Calculations on Sc$_2$Pt$_2$Zn$_3$ (C2/m, #12) with r2SCAN yield a ρλ along the worst axis of 21.6 ×10⁻¹⁶ Ω m².
Calculations on Sr$_2$Zn$_2$Sb$_2$O (P6$_3$/mmc, #194) with r2SCAN yield a hole effective mass in the ab plane of 0.24 m0 and a hole eff. mass (c direction) of 1.2 m0.
Calculations on CaMg$_2$WN$_4$ (Pmn2$_1$, #31) with r2SCAN yield a magnitude of the Mg quadrupole coupling constant of 2.99 MHz, a frequency of the uppermost Mg NQR line of 0.891 MHz, a principal EFG component V$_{zz}$ at the W site of 12.3 ×10²¹ V/m² and an asymmetry parameter of the electric field gradient at W of 0.92.
Calculations on Cs$_3$Ca$_2$PaO$_6$ (C2/m, #12) with r2SCAN yield a number of 2p electrons per oxygen atom in filled states of 5.1 and an occupied O 2p band centre relative to the VBM of -1.23 eV.
With r2SCAN, we obtain for MgCu2-type NpNi$_2$ a number of 6d electrons per neptunium atom in filled states of 2.7, a centre of gravity of the occupied Np 6d states with respect to the Fermi energy of -2.97 eV, a number of 5f electrons per neptunium atom in filled states of 4.2, a centre of gravity of the occupied Np 5f states with respect to the Fermi energy of -0.91 eV, a number of 3d electrons per nickel atom in filled states of 8.8 and a centre of gravity of the occupied Ni 3d states with respect to the Fermi energy of -2.01 eV.
Calculations on YAu$_8$In$_2$ (C2/m, #12) with r2SCAN yield a plasma frequency of 5.23 eV, a Fermi velocity v$_F$ (rms) of 8.21 ×10⁵ m/s, a figure of merit ρ$_{0λ}$ of 15.6 ×10⁻¹⁶ Ω m², a minimum plasma frequency of 4.35 eV, a highest plasma frequency ω$_p$ in any direction of 5.96 eV and a figure of merit ρλ along the optimal transport axis of 12.5 ×10⁻¹⁶ Ω m².
With r2SCAN, we obtain for B2 ScCo a lightness (L*) of 75, a colour parameter a* of -2, a yellowness (b*) of 0.00 and a colour coordinate C* (CIELAB) of 2.
With r2SCAN, we obtain for CuCmS$_2$ (P2$_1$/c, #14) a V/N of 19.3 Å³/atom.